With rev-vdW-DF2 with spin-orbit coupling, we obtain for a 5-layer stack of WS2 in AbA CaC AbA BaB AbA stacking (bottom-up stacking notation, uppercase anions) (remark: not checked against measurements) a valence band maximum relative to the vacuum above (at Γ) of -5.373 eV, a share of the valence band maximum on layer 1 from the bottom of 4 %, a share of the valence band maximum on layer 2 from the bottom of 21 %, a share of the valence band maximum on layer 3 from the bottom of 38 %, a share of the valence band maximum on layer 4 from the bottom of 29 % and a share of the valence band maximum on layer 5 from the bottom of 7 %. With ωB97M-V without VV10//ωB97X-D3(BJ), we obtain for gaseous Mo(NtBu) (name: (tert-butylimido)molybdenum) (remark: not checked against measurements; a ground state's spin is unsure) a mean static electronic polarizability of 24.5 Å³. With DFT (PBEsol), we obtain for monoclinic (P21/c) HfO2 with Zr on 50% of the cation sites (stress-free, one quasi-random Hf16Zr16O64 cell) (remark: not checked against measurements) an energy relative to the polar Pca21 phase of -56.5 meV per formula unit. With ωB97M-V//ωB97X-D3(BJ), we obtain for the gas-phase dissociative electron attachment e⁻ + Mo(OH)2 → Mo(OH) + OH⁻ (remark: not checked against measurements) a thermochemical threshold energy at 0 K of 2.56 eV. With rev-vdW-DF2, we obtain for an ordered monolayer of the thiol C11H24OS (R-SH → RS* + ½ H2, R = 11-hydroxyundecyl) on bare Cu(100) (5.26 molecules per nm², 2 per cell) (remark: this kind of calculation missed its lab check; without the metal adatoms that real thiolates bind; such changes were mostly too negative) a change in work function on coating of -1.26 eV. Calculations on the reaction [C5H13O2Si]* + Ru(tmm)(CO)3 → [C5H13O2Si]Ru(tmm)(CO)2* + CO (Ru(tmm)(CO)3 = tricarbonyl(trimethylenemethane)ruthenium) at a full inhibitor layer of trimethoxy(propyl)silane (bound by Si(nPr)(OMe)3 + H* → SiC5H13O2* + CH4O; 2.3 per nm²) on hydroxylated monoclinic ZrO2 (-111) surface with a bridging OH density of 4.5 nm⁻² (at a gas pressure of 10 Pa, in a 1.33 nm² simulation cell) with transition-state theory on r²SCAN+rVV10 (remark: not checked against measurements; from a constrained structure, not a true saddle; with estimated vibrations) yield a log10 of the prefactor of the reaction from the adsorbed state in s⁻¹ (250 °C) of 13.2 and a log10 of the rate constant of the reaction from the adsorbed state in s⁻¹ (250 °C) of -30.1. With DFT (r2SCAN), we obtain for N on O's site in amorphous In-Zn oxide (In:Zn = 1:1) (at an O site originally bonded to Zn at 1.97 Å, Zn at 1.98 Å, Zn at 2.02 Å, In at 2.21 Å) (remark: a learned potential made the glass; not checked against measurements, and a related check on crystals missed; one site in one model) a reaction energy of filling the O vacancy (negative if favourable) (from ½N2, charge 0 when empty and -1 when filled, Fermi level at the conduction band minimum) of 0.41 eV and a reaction energy of filling the O vacancy (negative if favourable) (from ½N2, charge +2 when empty and -1 when filled, Fermi level at the conduction band minimum) of 1.62 eV. With a collision-limit estimate on ωB97M(2)//PBE0-D3(BJ), we obtain for the gas-phase reaction GaMe2(dmae) → GaMe2 + dmae (dmae: 2-dimethylaminoethoxo) (remark: not checked against measurements) a log10 of an upper bound on the high-pressure rate constant in s⁻¹ (200 °C) of -31.5, a log10 of an upper bound on the high-pressure rate constant in s⁻¹ (300 °C) of -22.4 and a log10 of an upper bound on the high-pressure rate constant in s⁻¹ (400 °C) of -16.1.